First-principles data

Formula & Space group & System & lab value & Theory & Result \\
\hline
WFeP$_{2}$ & P6$_{3}$/mmc & (0001) surface plane & - & learned potential, on a structure that it relaxed and DFT didn't & C adsorption energy from a machine-learned potential (structure relaxed with the same potential) 2.03 eV; O adsorption energy from a machine-learned potential (structure relaxed with the same potential) -0.74 eV; ΔE$_{ads}$(C*) − ΔE$_{ads}$(O*) (MLFF energies, MLFF-optimised structures) 2.77 eV \\
Ca(OH)2 & Pnma & - & Ca(OH)2 (portlandite, P-3m1): formation enthalpy = -986.09 kJ/mol (298 K) & r²SCAN & enthalpy of formation -2.0 eV atom⁻¹ \\